indium antimony telluride (space group C2/c, no. 15) by r2SCAN meta-GGA → enthalpy of formation -0.31 eV per atom
copper(II) niobate, (100)-oriented film, slab thickness of about 11 Å, indexed in the ordered cell, O atoms nearest the surface replaced with S by HISS → total magnetic moment per atom 0.11 μB/atom
CuGaOS (space group P2<sub>1</sub>/c, no. 14) by HSEsol → calculated smallest valence-to-conduction band gap at the same k-point 1.091 eV
CuMn<sub>2</sub>Ge<sub>2</sub> (space group P2/c, no. 13), arsenic substituting for germanium (6-fold site), 1 out of 12 by r2SCAN meta-GGA (remark: doubtful) → ΔE<sub>sub</sub> -0.17 eV